First-principles data

* tetragonal ScAlN₂ in P4/mmm, uniaxially strained by -0.5% along [110]: LDA effective mass of electrons 0.19 m0
* trigonal HfTiCN in P3m1: WC electronic density of states near the Fermi level (within about 0.2 eV) 0.395 states/eV per atom, average Fermi velocity 4.093 10⁵ m/s
* cubic VH₂ in Fm3̄m, with the lattice vectors of NbH₂: r²SCAN electronic density of states near the Fermi level (within about 0.2 eV) 0.418 states/eV per atom, average Fermi velocity 3.635 10⁵ m/s, spin polarization around the Fermi energy 33.68 %, largest atomic spin magnetic moment 1.472 Bohr magnetons
* rhombohedral YScIn₂N₄ in R3̄m: r²SCAN (remark: doubtful) effective mass of electrons 0.22 m0
* ScGaAlN3 in P3m1, on the lattice of ScInAlN3: PBEsol (remark: doubtful) elastic modulus C44 -212.5 GPa
* rhombohedral RbYS₂ in R3̄m: PBEsol (remark: without LO-TO splitting) maximum zone-center phonon frequency (no LO-TO splitting) 269 1/cm
* trigonal MgGeN₂ in P3m1: AM05 ΔH_f -0.47 eV per atom
* zincblende AlP in F4̄3m, (110) biaxial strain, ε_∥ = +1.6%, ε_⊥ = 0: LDA (remark: without LO-TO splitting) maximum zone-center phonon frequency (no LO-TO splitting) 430 1/cm; vs experiment: unstrained AlP (zincblende, F-43m): zone-centre TO phonon = 54.5 meV
* zincblende AlAs in F4̄3m: PBE calculated E_g^dir 1.754 eV; vs experiment: smallest direct gap = 3.0 eV (zincblende)
* InGaAlP3 in P3m1: r²SCAN hole effective mass (harmonic mean over directions) 0.275 m0
* rhombohedral TiSiC₂ in R3m: PET-OMat-S (machine-learned potential) bulk modulus K 172 GPa
* hexagonal diamond Si in P63/mmc, at 4 GPa: WC (remark: doubtful: the gap is so narrow that the bands may be inverted) hole effective mass (harmonic mean over directions) 0.272 m0; vs experiment: Si (Fd-3m) at ambient pressure: hole mass = 0.54 m_e